We ran DFT (r2SCAN) on strontium manganese lead oxide (SrMnPbO₄) (space group P2₁2₁2₁) and found that its net magnetization is 0.43 Bohr magnetons per atom.
We ran hybrid DFT (HSE06) on Ge₄SSe₂Te (space group Pm) ((001) plane strained biaxially by +2.25%, remaining dimensions unchanged) and found that its calculated band gap is 1.26 eV.
When Pb₂SbBr (space group P3m1) (+0.75% equibiaxial strain in (0001)) is calculated with DFT (r2SCAN), the perpendicular strain ε⊥ along the (0001) normal is -0.981 %.
We ran DFT-PBEsol on the Fe-Co-Pd-Au compound FeCoPdAu (space group Pmmm) ([001]–[100] shear strain: +4.5%) and found that its average distance from each atom to its closest neighbor is 2.607 angstrom, its shortest bond length from Co to its first coordination sphere is 2.607 angstrom and its maximum distance from Co to its first-shell neighbors is 2.727 angstrom.
When cesium potassium chloride (CsKCl₂) (space group R3̄m) (at 2 GPa) is calculated with DFT-PBEsol, the Hill shear modulus is 9.23 GPa, the E_VRH is 24.75 GPa, the elastic stiffness c11 is 36.93 GPa, the elastic stiffness c12 is 15.28 GPa and the elastic stiffness c13 is 23.75 GPa.
We ran PBE+U on RbK3V2F12 (space group P-4m2) and found that its enthalpy of formation is -3.17 eV atom⁻¹.
When beta-silicon nitride (+1% equibiaxial strain in (112̄0)) is calculated with GFN1-xTB (tight binding), the me* is 1.30 m0. Experimentally, Si3N4 (amorphous) has an electron mass of 0.5 m_e (film, approximate value).
We ran HSE06@PBE on Ga₈Se₇S (space group P3m1) and found that its calculated band gap is 1.53 eV.
We ran DFT (r2SCAN) on the Nb-Mn-Co-Al compound NbMnCoAl (space group F4̄3m) (-1% equibiaxial strain in (001)) and found that its lowest zone-center optical phonon frequency (negative if imaginary) is 236.5 cm^-1.
When cobalt nickel silicide (CoNiSi₄) (space group P4/mmm) is calculated with PET-OMat-S (machine-learned potential), the atomic volume is 12.9 Å³ per atom.
We ran DFT (LDA) on TaMoCSi (space group R3m) (-0.8% biaxial strain in the (0001) plane) and found that its N(E) within ~0.2 eV of EF is 0.803 states/eV per atom and its average electron speed at the Fermi level is 3.800 10⁵ m/s.
When CdBe₃SeTe₃ (space group Pmm2) is calculated with MACE-MPA-0 (machine-learned potential), the Hill shear modulus is 31.69 GPa, the E_VRH is 81.29 GPa, the Hill-averaged Poisson ratio is 0.282, the longitudinal sound velocity vl (polycrystalline) is 4.527 km/s, the vt (polycrystal) is 2.493 km/s and the Debye temperature from elastic wave velocities is 284.9 K.
When tungsten molybdenum sulfide (WMoS₄) (space group P6̄m2) (-3% equibiaxial strain in (0001)) is calculated with GFN1-xTB (tight binding) (remark: doubtful: it relaxed to a cell whose proportions differ from the given one's by over 8%), the me* is 1.00 m0.
When HZO (space group P4̄m2) is calculated with DFT-PBEsol (remark: without LO-TO splitting), the highest Γ-point phonon frequency is 656 cm^-1.
When gallium aluminum fluoride (GaAl₂F₉) (space group P4/mmm) is calculated with DFT-PBEsol, the calculated band gap is 4.93 eV.
When Co3Ni2Si10 (space group C2/m) (+4.5% shear strain between [100] and [010]) is calculated with DFT-PBE, the N(E) within ~0.4 eV of EF is 0.205 states/eV per atom.
When gallium aluminum nitride (Ga₅Al₃N₈) (space group Cm) (+1.5% uniaxial deformation along [001]) is calculated with DFT-PBEsol, the atomic volume is 11.1 Å³ per atom.
When hafnium tungsten oxide (HfWO₅) (space group Pmn2₁) (uniaxially strained by -1.5% along [001], zero transverse strain) is calculated with DFT (r2SCAN), the calculated band gap is 1.16 eV.
We ran DFT-PBEsol on beryllium sulphate (space group I4̄) (-1% uniaxial deformation along [110]) and found that its static dielectric constant κ is 4.4.
We ran r²SCAN+D3(BJ) on magnesium tin oxide (MgSn₅O₆) (space group P4mm) (+0.75% equibiaxial strain in (001)) and found that its harmonic average of the effective mass of holes over crystal directions is 1.266 m0, its energy relative to the unstrained structure is 1.017 meV atom⁻¹ and its ⟨σ∥⟩ (tension positive) is 1.420 GPa.
When thallium gallium phosphide (TlGaP₂) (space group R3m) (in the unit cell of TlInP₂) is calculated with DFT-PBEsol, the lowest zone-center optical phonon frequency (negative if imaginary) is 55.71 cm^-1.
We ran DFT-PBE on AgFeS2O8 (space group C2/m) and found that its net magnetization is 0.42 Bohr magnetons per atom.
When SnGe (space group R-3m) (-3% biaxial strain in the (11-20) plane) is calculated with DFT-PBEsol, the atomic volume is 27.9 Å³ per atom.
When chromium titanium hafnium nitride (CrTi₂HfN₄) (space group Pmmm) is calculated with DFT-PBEsol, the maximum distance from Ti to its first-shell neighbors is 2.185 angstrom.